Simulation summary

* Yb2SO (P4/mmm), under biaxial strain of +1% in the (001) plane: DFT (r2SCAN) strain energy per atom 2.447 meV atom⁻¹, half-trace of the in-plane stress tensor (compression negative) 2.162 GPa
* Ru2PS2Br (P21), +1.5% biaxial strain in the (001) plane: PET-MAD-S 1.6 (machine-learned potential) strain energy per atom 7.999 meV atom⁻¹, half-trace of the in-plane stress tensor (compression negative) 4.983 GPa
* TiMo3N4 (P-6m2), +0.8% uniaxial strain along [11-20]: MACE-MPA-0 (machine-learned potential) strain energy per atom 0.911 meV atom⁻¹, uniaxial tensile stress (negative in compression) 3.677 GPa
* TaW2N3 (P-6m2), +2% uniaxial strain along [0001]: CHGNet 0.3.0 (machine-learned potential) strain energy per atom 4.569 meV atom⁻¹, uniaxial tensile stress (negative in compression) 6.688 GPa
* orthorhombic La2TiO5, under biaxial strain of +2% in the (010) plane: DFT-PBEsol strain energy per atom 6.491 meV atom⁻¹, half-trace of the in-plane stress tensor (compression negative) 3.466 GPa
* ordered Cd0.375Zn0.625S0.625Se0.375 (Cm), +1.6% uniaxial deformation along [010]: SevenNet-0 (machine-learned potential) strain energy per atom 1.028 meV atom⁻¹, uniaxial tensile stress (negative in compression) 0.869 GPa
* ordered AlP0.5As0.5 (R3m), under biaxial strain of +2.4% in the (0001) plane: DFT-PBE strain energy per atom 12.87 meV atom⁻¹, half-trace of the in-plane stress tensor (compression negative) 3.721 GPa
* KFe2BiAs (I4mm), +1.5% biaxial strain in the (100) plane: MACE-MPA-0 (machine-learned potential) strain energy per atom 0.242 meV atom⁻¹, half-trace of the in-plane stress tensor (compression negative) 0.168 GPa
* tetragonal lead titanate (P4mm), under biaxial strain of -3% in the (001) plane: SCAN strain energy per atom 4.453 meV atom⁻¹, half-trace of the in-plane stress tensor (compression negative) -2.472 GPa
* BaPb3 (R-3m), under biaxial strain of -1.5% in the (0001) plane: DFT-PBEsol (remark: doubtful) strain energy per atom 3.048 meV atom⁻¹
* ordered In0.5Ga0.25Al0.25N (I-4), (001) biaxial strain, ε∥ = +3%, ε⊥ = 0: DFT-PBEsol strain energy per atom 24.05 meV atom⁻¹, half-trace of the in-plane stress tensor (compression negative) 9.486 GPa
* GeGaSbTe4, freestanding sheet, ε_biax = +3.6% in plane: PET-OMAD-S (machine-learned potential) strain energy per atom 14.45 meV atom⁻¹, mean in-plane 2D stress (positive = tensile) 2.962 N/m
* ordered Hg0.5Zn0.5Te (P-4m2), -2.25% [110] uniaxial strain, lateral dimensions fixed: PBE+D4 strain energy per atom 2.920 meV atom⁻¹, uniaxial tensile stress (negative in compression) -1.329 GPa
* HfSiO4 (I41/amd), +3.38% shear strain between [100] and [001]: PET-OMat-S (machine-learned potential) strain energy per atom 4.290 meV atom⁻¹, shear stress component 3.669 GPa
* TiWO5 (Pmn21), (001) biaxial strain, ε∥ = +1%, ε⊥ = 0: DFT-PBEsol strain energy per atom 2.548 meV atom⁻¹, half-trace of the in-plane stress tensor (compression negative) 3.469 GPa
* Ga6SeS5 (Cm), under biaxial strain of +2% in the (100) plane: SevenNet-l3i5+D3(BJ) (machine-learned potential) strain energy per atom 2.889 meV atom⁻¹, half-trace of the in-plane stress tensor (compression negative) 1.027 GPa
* zircon-type calcium chromate, under biaxial strain of -1.5% in the (001) plane: PET-OMat-S (machine-learned potential) strain energy per atom 2.548 meV atom⁻¹, half-trace of the in-plane stress tensor (compression negative) -1.994 GPa
* PtAsF, freestanding sheet, uniaxially strained in-plane by +3%, normal to a shortest lattice vector, remaining dimensions unchanged: DFT (LDA) strain energy per atom 4.723 meV atom⁻¹, uniaxial stress as force per unit width (positive for tension) 1.513 N/m
* ordered Ge0.75Si0.25 (P-6m2), +1% uniaxial deformation along [0001]: GFN1-xTB (tight binding) strain energy per atom 0.844 meV atom⁻¹, uniaxial tensile stress (negative in compression) 1.139 GPa
* HfZrTiSe6, freestanding sheet, ε_biax = -0.75% in plane: CHGNet 0.3.0 (machine-learned potential) strain energy per atom 0.517 meV atom⁻¹, mean in-plane 2D stress (positive = tensile) -0.275 N/m
* wurtzite zinc oxide, under biaxial strain of +0.75% in the (0001) plane: MACE-MPA-0 (machine-learned potential) strain energy per atom 0.918 meV atom⁻¹, half-trace of the in-plane stress tensor (compression negative) 1.565 GPa
* Pt3NiAl4 (R3), under biaxial strain of -0.5% in the (0001) plane: EAM (force field) strain energy per atom 0.332 meV atom⁻¹, half-trace of the in-plane stress tensor (compression negative) -0.629 GPa
* SnSSe (P2/m), +1% uniaxial deformation along [001]: MACE-MPA-0+D3(BJ) (machine-learned potential) strain energy per atom 0.739 meV atom⁻¹, uniaxial tensile stress (negative in compression) 0.987 GPa
* ordered Sn0.25Si0.75 (Fmm2), +3% [001] uniaxial strain, lateral dimensions fixed: GFN1-xTB (tight binding) strain energy per atom 7.432 meV atom⁻¹, uniaxial tensile stress (negative in compression) 3.069 GPa